Simulation summary

Crystal; Space group; System; Method; Remark; Result; measured
Al6Ni3Co2Ru; Pmm2; -; r2SCAN; -; K0 183 GPa; -
GaRu2W; P4/mmm; aluminum dopant on a gallium site, 1 in 8; HSE06; -; density of electronic states g(E) within roughly 0.4 eV on either side of the Fermi level 0.440 states/eV per atom; -
NbTaTi2C4; I4/mmm; neutral carbon-site vacancy (next to 1 Nb, 1 Ta and 4 Ti), 32-atom cell, from the pure elements; optB88-vdW; doubtful: it includes the strain energy of another functional's geometry; defect formation enthalpy ΔHf 0.84 eV; -
Al4NiPtRu2; P4/mmm; -; PET-OMat-S (machine-learned potential); without LO-TO splitting; highest-frequency Γ mode without LO–TO splitting 395 cm-1; -
AuAcAsH; P3m1; lead dopant on a gold site, 1 in 8; r2SCAN; -; "a 4.508 Å; c-axis length 4.700 Å; average distance from the dopant site to its nearest neighbor 2.706 Å; per-atom volume change ΔV/V0 2.615 %"; -
Cu2InGaSe2Te2; C2; (100) surface, 14.7 Å film; PBEsol; -; γ_surf 0.58 J m-2; -
Cu3AgSr2P4; P-4m2; neutral interstitial silver, 30-atom cell, from the pure elements; HSE06; doubtful: it includes the strain energy of another functional's geometry; defect formation enthalpy ΔHf 2.01 eV; -
AlInCd3O6; R3m; neutral cadmium-site vacancy (site 1 of 3), 33-atom cell, from the pure elements; r2SCAN; -; defect formation enthalpy ΔHf 5.43 eV; -
orthorhombic TlO4Cl; Pnma; (001) surface, 3.7 Å film; HSEsol+SOC; -; ionization potential (IP) 8.42 eV; -
H6CdI2C2N2O2; P-1; -; r2SCAN+rVV10; -; "calculated largest spacing between adjacent energy levels near the Fermi level 3.376 eV; calculated occupied-unoccupied gap 3.376 eV"; -
KCdFCl2; P21/m; -; r2SCAN; -; cell volume per atom 25.4 A^3/atom; -
Ni9W4; R-3m; (10-11)-oriented surface, 3.9 Å film; MEAM (force field); -; γ_surf 1.11 J m-2; -
NiBa3N2O; P4/mmm; neutral barium-site vacancy (6-fold site), 28-atom cell; r2SCAN+rVV10; -; "total spin moment ms of the cell 6 μ_B; largest local spin magnetic moment μ_spin 1.006 μ_B"; -
CdMgS2; P-4m2; (100)-oriented surface, 14.2 Å film; HISS; -; calculated smallest direct gap 3.577 eV; -
IrRb4O4; C2/m; -; PBEsol; doubtful: two programs disagree under PBEsol; magnetization M 0.33 μB per atom; -
YAgAl; P31m; neutral Y vacancy, 54-atom cell; r2SCAN+D3(BJ)-ATM; -; density of electronic states g(E) within roughly 0.4 eV on either side of the Fermi level 0.537 states/eV per atom; -
Al4Ni2PtRu; P4/mmm; copper dopant on a platinum site, 1 in 4; HSE06; -; density of electronic states g(E) within roughly 0.4 eV on either side of the Fermi level 0.281 states/eV per atom; -
InAlGa2P3As; Cm; -; r2SCAN; -; cell volume per atom 22.2 A^3/atom; -
MgZnO2; P-421m; neutral Zn-on-Mg antisite (site 2 of 2), 32-atom cell, from the pure elements; r2SCAN+rVV10; -; defect formation enthalpy ΔHf 2.38 eV; -
molybdenum hemicarbide; Pnnm; (010)-oriented surface, 7.8 Å film; r2SCAN+SOC; -; electron work function 3.72 eV; Mo2C (phase not stated): work function 4.74 eV
Bi5InLa2; Cmmm; tin dopant on an indium site, 1 in 4; PBEsol; -; density of electronic states g(E) within roughly 0.4 eV on either side of the Fermi level 0.576 states/eV per atom; -
BeSeO; P2_13; -; r2SCAN; -; cell volume per atom 11.5 A^3/atom; -
CoFe4; Fmmm; (001)-oriented surface, 9.9 Å film; HSE06; -; electron work function 4.94 eV; -
Sr8Sb5Te; I-4; -; TM; -; density of electronic states g(E) within roughly 0.4 eV on either side of the Fermi level 0.581 states/eV per atom; -
monoclinic gallium monotelluride; -; 2D form, 2 layers; rev-vdW-DF2; -; CBM effective mass 0.25 m_e; -
NiPt3Fe4; P4/mmm; (110)-oriented surface, 5.6 Å film; r2SCAN; -; "density of electronic states g(E) within roughly 0.2 eV on either side of the Fermi level 0.871 states/eV per atom; spin polarization P close to the Fermi level -58.02 %; largest local spin magnetic moment μ_spin 3.451 μ_B"; -
Zr3HfSe6; R3; -; PET-MAD-S 1.6 (machine-learned potential); -; cell volume per atom 23.8 A^3/atom; -
Pt8Zr; I4/mmm; (100)-oriented surface, 8.4 Å film; HSE06; doubtful: it includes the strain energy of another functional's geometry; γ_surf 2.23 J m-2; -
ZrMnRh2; Fm-3m; -; HSE06; -; "density of electronic states g(E) within roughly 0.2 eV on either side of the Fermi level 0.233 states/eV per atom; spin polarization P close to the Fermi level 33.34 %; largest local spin magnetic moment μ_spin 4.367 μ_B"; -
L21 AlCo2Ti; -; molybdenum dopant on a cobalt site, 1 in 16; PBEsol; -; "density of electronic states g(E) within roughly 0.4 eV on either side of the Fermi level 0.574 states/eV per atom; spin polarization P close to the Fermi level 21.32 %; total spin moment ms of the cell 4.596 μ_B; largest local spin magnetic moment μ_spin 0.540 μ_B"; -
Ba3CaO4; Pm-3m; -; r2SCAN; -; "VRH shear modulus G 42.17 GPa; Young's modulus E in the Hill approximation 107.9 GPa; Poisson's ratio (Voigt–Reuss–Hill average) 0.279; polycrystalline P-wave velocity 5.038 km s⁻¹; isotropic aggregate VS 2.789 km s⁻¹; Debye temperature from elastic constants 342.2 K"; -
MgCu2SiS4; Pmn21; Ir substituting for Mg, 1 in 4; optB86b-vdW; -; "total spin moment ms of the cell 0.998 μ_B; largest local spin magnetic moment μ_spin 0.525 μ_B"; -